Simulation summary

With DFT-HSE06, we obtain for CsMoO₃(OH) [P2₁/c] a magnetic moment per atom of 0.00 μB/atom.
With DFT-r2SCAN, we obtain for MgCoAlO₄ (magnesium cobalt aluminum oxide) [Imma] a magnetic moment per atom of 0.00 μB/atom.
Calculations on SrSbF₅ [Pbcm] with DFT-r2SCAN yield a magnetic moment per atom of 0.00 μB/atom.
With DFT-r2SCAN, we obtain for the Zr-Ni-Cu-Al compound ZrNi₂Cu₂Al₈ [Fmmm] a magnetic moment per atom of 0.00 μB/atom.